Calculated properties

Y<sub>2</sub>CTe (R3m) by r2SCAN => interband ε<sub>2</sub> at 3 eV 7.7, interband ε<sub>2</sub> at 5 eV 9.2
AgV2Te4 (I41/amd) by HSE06 => computed E<sub>g</sub> 0.00 eV
SrLaY2Ru (P4/mmm) by r2SCAN => EFG V<sub>zz</sub> (Sr) -0.70 ×10²¹ V/m², quadrupole asymmetry parameter for strontium 0.00, magnitude of C<sub>Q</sub>(Sr) 5.13 MHz, highest Sr NQR frequency 0.856 MHz, EFG V<sub>zz</sub> (La) -2.85 ×10²¹ V/m², quadrupole asymmetry parameter for lanthanum 0.00
Ni<sub>4</sub>Hf<sub>3</sub>P<sub>4</sub> (Immm) by r2SCAN => ρλ product along the least favorable axis 37.8 ×10⁻¹⁶ Ω m²